TlFeCO6Se (space group R-3)
functional: r2SCAN+U+rVV10
mean atomic volume: 13.8 Å³/atom

Zr2HfC3 (space group P-3m1)
functional: r2SCAN
ΔE_f: -1.03 eV per atom

Ga5Cd2Cu4Na (space group P4/mbm), (101) slab
functional: r2SCAN
WF: 4.05 eV

Nb2TaB4 (space group Immm), (010) slab
functional: r2SCAN
WF: 3.96 eV

LiInOF2 (space group Pnma)
functional: r2SCAN+rVV10
calculated band gap E_g: 3.50 eV

Ca3Fe2Si3O12 (space group Ia-3d)
functional: r2SCAN+U+rVV10
G: 89 GPa
E: 226 GPa
expt.: shear modulus = 90 GPa (andradite garnet)

GdAg11GaAs3Se16 (space group Cm)
functional: r2SCAN
mean atomic volume: 25.8 Å³/atom

β-ditantalum nitride, isolated Li solute atom
functional: r2SCAN
solution energy of Li on the Ta site: 0.55 eV
E_sol(Li_Ta) at the solubility limit: 0.77 eV
change in supercell volume on replacing one tantalum atom with lithium: -2.5 Å^3
Li_Ta–vacancy binding energy: -0.04 eV

GdNaCs2H6 (space group Fm-3m)
functional: r2SCAN
remark: the magnetic order is undecided
largest atomic magnetic moment: 6.84 Bohr magnetons
μ_0M_s: 0.00 T
min(E_non-FM) − E_FM: -0.3 meV per magnetic atom

fluorite-type magnesium fluoride
functional: r2SCAN+rVV10
ρ: 3.54 g/cm^3
signed distance to the hull of all other phases (positive above): 154 meV/atom
cohesive energy per atom: 4.92 eV per atom
expt.: MgF2 (P42/mnm): cohesive energy = 363.7 kcal/mol (298 K); MgF2 (sellaite, P42/mnm): density = 3.18 g/cm³

Ba4TcO6 (space group I4/mmm)
functional: r2SCAN
ΔE_f: -2.64 eV per atom

Zr15Ag2Hg2Sn (space group P42/m), (310) surface
functional: r2SCAN+rVV10
surface energy γ: 2.12 J m⁻²